compound & symmetry & method & result \\
\hline
As$_2$Cs$_2$LuNa & Ibam, #72 & r2SCAN+rVV10 & electron mass (along c) 0.31 m_e; electron mass (along a) 0.51 m_e; electron mass (along b) 1.1 m_e \\
LaRhS$_3$ & Pnma, #62 & r2SCAN meta-GGA & electron mass (along b) 0.54 m_e; electron mass (along c) 0.83 m_e; electron mass (along a) 1.7 m_e \\
AlBr$_4$Cl$_6$HN$_3$P$_3$ & P$\bar{1}$, #2 & r2SCAN+rVV10 & electron mass (at 2° from [11−1]) 13 m_e \\
Ba$_3$O$_{14}$P$_2$TeZn$_3$ & P321, #150 & r2SCAN meta-GGA & electron mass (in the ab plane) 0.53 m_e; electron mass (along c) 0.56 m_e \\
Br$_6$KLiOs & P$\bar{3}$1c, #163 & r2SCAN+rVV10 & electron mass (in the ab plane) 9.1 m_e; electron mass (along c) 7.2 m_e \\
Rb3Sm2ErTe6 & C2/m & r2SCAN+rVV10 & electron mass (along a) 0.42 m_e; electron mass (along b) 0.42 m_e; electron mass (normal to the ab plane) 0.72 m_e \\
LiO$_3$Ta & R3m, #160 & r2SCAN meta-GGA & electron mass (in the ab plane) 1.1 m_e; electron mass (along c) 0.93 m_e \\
CdGa$_4$MnS$_8$ & P$\bar{4}$, #81 & r2SCAN meta-GGA & electron mass (in the ab plane) 0.47 m_e; electron mass (along c) 0.52 m_e \\
CrO$_{12}$Rb$_2$Te$_3$ & R$\bar{3}$m, #166 & r2SCAN meta-GGA & electron mass (in the ab plane) 3.1 m_e; electron mass (along c) 0.96 m_e \\
CsAmI3 & Cmcm & r2SCAN+rVV10 & electron mass (along a) 0.24 m_e; electron mass (along b) 0.76 m_e; electron mass (along c) 1.8 m_e \\
NiPS$_4$ & P$\bar{1}$, #2 & r2SCAN+rVV10 & electron mass (at 14° from c) 3.3 m_e; electron mass (at 14° from the normal to the ac plane) 6.6 m_e; electron mass (at 5° from a) 12 m_e \\
Bi$_3$Te$_6$Y & P2$_1$/m, #11 & r2SCAN+rVV10 & electron mass (at 12° from [10−1]) 0.33 m_e; electron mass (at 13° from [101]) 1.1 m_e; electron mass (along b) 1.8 m_e \\
In$_2$S$_4$Zn & P6$_3$mc, #186 & r2SCAN+rVV10 & electron mass (in the ab plane) 0.19 m_e; electron mass (along c) 0.17 m_e \\
La$_4$CmN$_5$ & I4, #79 & r2SCAN meta-GGA & electron mass (in the ab plane) 0.18 m_e; electron mass (along c) 1.4 m_e \\
Ag3PSe4 & I-42m & r2SCAN+rVV10 & electron mass (in the ab plane) 0.12 m_e; electron mass (along c) 0.14 m_e \\
Li3SmS3 & R-3 & r2SCAN meta-GGA & electron mass (in the ab plane) 0.88 m_e; electron mass (along c) 4.9 m_e \\
O$_{12}$Sc$_6$Se & R$\bar{3}$, #148 & r2SCAN meta-GGA & electron mass (in the ab plane) 1.4 m_e; electron mass (along c) 4.9 m_e \\
CaF$_9$K$_3$Ni$_2$ & P$\bar{3}$m1, #164 & r2SCAN+U & electron mass (in the ab plane) 16 m_e \\
Cu$_2$GdInO$_4$ & P$\bar{3}$m1, #164 & r2SCAN meta-GGA & electron mass (in the ab plane) 0.41 m_e; electron mass (along c) 1.5 m_e \\
Ga$_2$Te$_5$ & Cmc2$_1$, #36 & r2SCAN+rVV10 & electron mass (along a) 0.16 m_e; electron mass (along b) 1.1 m_e; electron mass (along c) 1.3 m_e \\
KLiThSe3 & Cmcm & r2SCAN+rVV10 & electron mass (along a) 0.56 m_e; electron mass (along b) 0.88 m_e; electron mass (along c) 1.8 m_e \\
CuS$_2$Y & P3m1, #156 & r2SCAN meta-GGA & electron mass (in the ab plane) 0.65 m_e; electron mass (along c) 2.0 m_e \\
C$_{11}$H$_9$AuCl$_3$N & P$\bar{1}$, #2 & r2SCAN+rVV10 & electron mass (at 18° from [11−1]) 19 m_e; electron mass (at 4° from [1−11]) 45 m_e \\
CrCsF$_6$Mg & P312, #149 & r2SCAN+U & electron mass (in the ab plane) 14 m_e \\
NiO$_7$P$_2$Zn & P$\bar{1}$, #2 & r2SCAN+U & electron mass (at 3° from [1−11]) 38 m_e \\
CaCdF$_6$Sr & P$\bar{3}$1c, #163 & r2SCAN meta-GGA & electron mass (in the ab plane) 0.61 m_e; electron mass (along c) 0.64 m_e \\
La$_3$N$_5$S$_2$Ta$_2$ & I4/mmm, #139 & r2SCAN meta-GGA & electron mass (in the ab plane) 0.14 m_e \\
LuPrSe$_3$ & Cmcm, #63 & r2SCAN+rVV10 & electron mass (along a) 0.38 m_e; electron mass (along c) 0.62 m_e; electron mass (along b) 0.78 m_e \\
Ba$_{10}$F$_2$MgMn$_6$O$_{24}$ & P1, #1 & r2SCAN+U & electron mass (at 4° from a) 9.6 m_e; electron mass (at 6° from [011]) 16 m_e \\
Cr$_2$O$_7$Rb$_2$ & P$\bar{1}$, #2 & r2SCAN meta-GGA & electron mass (at 4° from [110]) 6.6 m_e; electron mass (at 4° from [1−10]) 38 m_e \\
KAc2NpO6(O2) & P2/m & r2SCAN meta-GGA & electron mass (along a) 1.9 m_e \\
RbBa2USe5 & Immm & r2SCAN+rVV10 & electron mass (along a) 3.9 m_e; electron mass (along c) 5.8 m_e; electron mass (along b) 11 m_e \\